DFT results

rhombohedral Rh3Se8 (R-3)
functional: r2SCAN
nearest-neighbour Se–Se distance: 2.41 angstrom
nearest-neighbour bond length d(Rh–Se): 2.50 angstrom

trigonal Tl2PbS2 (P-3m1)
functional: r2SCAN+rVV10
nearest-neighbour bond length d(Tl–S): 2.92 angstrom
nearest-neighbour bond length d(Pb–S): 2.95 angstrom

Ag3PSe4 (Pmn21)
functional: r2SCAN
nearest-neighbour bond length d(P–Se): 2.23 angstrom
nearest-neighbour bond length d(Ag–Se): 2.60 angstrom

monoclinic Sr6RhN (C2/m)
functional: r2SCAN+rVV10
nearest-neighbour bond length d(Sr–N): 2.64 angstrom
nearest-neighbour bond length d(Sr–Rh): 2.89 angstrom

tetragonal Sr4Hf3O10 (I4/mmm)
functional: r2SCAN
nearest-neighbour bond length d(Hf–O): 2.06 angstrom
nearest-neighbour bond length d(Sr–O): 2.40 angstrom

PbO (P63mc)
functional: r2SCAN+rVV10
nearest-neighbour bond length d(Pb–O): 2.24 angstrom

RbOs2O6 (Fd-3m)
functional: r2SCAN
nearest-neighbour bond length d(Os–O): 1.91 angstrom
nearest-neighbour bond length d(Rb–O): 3.12 angstrom

rhombohedral Ca2MnI6 (R-3)
functional: r2SCAN+U+rVV10
nearest-neighbour bond length d(Mn–I): 2.95 angstrom
nearest-neighbour bond length d(Ca–I): 3.12 angstrom

orthorhombic Rb6Si10O23 (Amm2)
functional: r2SCAN
nearest-neighbour bond length d(Si–O): 1.57 angstrom
nearest-neighbour bond length d(Rb–O): 2.97 angstrom

Ba4Sc3O10 (I4/mmm)
functional: r2SCAN
nearest-neighbour bond length d(Sc–O): 2.08 angstrom
nearest-neighbour bond length d(Ba–O): 2.66 angstrom

monoclinic Bi3InSn2Se8 (C2/m)
functional: r2SCAN+rVV10
nearest-neighbour bond length d(In–Se): 2.74 angstrom
nearest-neighbour bond length d(Sn–Se): 2.74 angstrom
nearest-neighbour bond length d(Bi–Se): 2.81 angstrom

tetragonal ordered Ba0.5Ca0.5IrSi (P4mm)
functional: r2SCAN+rVV10
nearest-neighbour bond length d(Ir–Si): 2.39 angstrom
nearest-neighbour bond length d(Ca–Si): 3.08 angstrom
nearest-neighbour bond length d(Ba–Si): 3.34 angstrom